Simulation summary

| formula | symmetry | system | method | remark | result |
|---|---|---|---|---|---|
| Pd4Cr | I4/m, no. 87 | (001) surface, 7.7-Å-thick slab | r2SCAN+rVV10 | not the ground state | magnetization M 0.7 μ_B/atom |
| V2Ru3Ir3 | P-6m2 | Pt substituting for Ir, 1 in 9 | PBEsol | - | DOS within ~0.4 eV of E_F 1.018 states/eV per atom |
| Ti3O4 | Fmmm, no. 69 | - | v2-sregTM | - | DOS within ~0.4 eV of E_F 0.383 states/eV per atom |
| La3Ba | P4/mmm, no. 123 | - | PBEsol | - | C13 12.89 GPa; C33 35.73 GPa; C44 16.82 GPa; Poisson's ratio ν_H in the Hill approximation 0.223; longitudinal sound speed in the polycrystalline material 2.508 km s⁻¹; S-wave velocity of the polycrystalline material 1.498 km s⁻¹ |
| AlMoWTi | F-43m, no. 216 | (110) surface, 4.4-Å-thick slab | HSE06 | doubtful: it includes the strain energy of another functional's geometry | surface energy γ 2.3 J m⁻² |
| VMgO3 | Cmcm, no. 63 | - | r2SCAN+rVV10 | doubtful: it includes the strain energy of another functional's geometry | heat of formation -2.8 eV atom⁻¹ |
| GeBi4Te7 | P-3m1 | Cl substituting for Te (site 2 of 4), 1 in 21 | r2SCAN+rVV10 | - | energy of substitution -0.4 eV |
| ordered Hf0.125Zr0.875N | P-6m2, no. 187 | C_{N} (site 2 of 4), x_C = 4.17% | r2SCAN | - | lattice parameter along the a axis 3.185 Å; c-axis lattice parameter 21.93 Å; avg. dopant–NN distance (6 neighbors) 2.291 Å; relative variation of the volume per atom 0.336 % |
| Sc8As4S3 | C2/m, no. 12 | neutral V_{Sc} (next to 2 As and 3 S), 30-atom cell, μ_i = μ_i(pure element) | r2SCAN | - | ΔE_f 2.2 eV |
| PdFr2H6 | Fm-3m, no. 225 | (110) surface, 9.6-Å-thick slab | r2SCAN | - | calculated electronic band gap 3.7 eV |
| Cu11NiLa | P-1, no. 2 | neutral Ni_{Cu} (next to 12 Cu, 1 La and 1 Ni), 26 atoms per supercell | HSE12s | - | DOS within ~0.4 eV of E_F 0.276 states/eV per atom |
| CaPdNiP2 | - | (100) film, about 8 Å thick | vdW-DF2 | - | workfunction 4.3 eV |
| BaBr2F8 | I-4 | neutral F vacancy (site 1 of 4), 44-atom cell, from the pure elements | HSE06 | doubtful: it includes the strain energy of another functional's geometry | ΔE_f 2.1 eV |
| NbCo2Ni2Ag | Imm2 | - | PET-OMat-S (machine-learned potential) | - | heat of formation 0.0 eV atom⁻¹ |
| AlInNSb | P3m1, no. 156 | neutral Sb_{In} (3-fold site), 32-atom cell, μ_i = μ_i(pure element) | revTPSS | doubtful: it includes the strain energy of another functional's geometry | ΔE_f 1.3 eV |
| HgCd5S2Te4 | P3m1, no. 156 | - | PBE0 | - | calculated largest E_g near the Fermi energy 1.419 eV; calculated occupied-unoccupied gap 1.419 eV |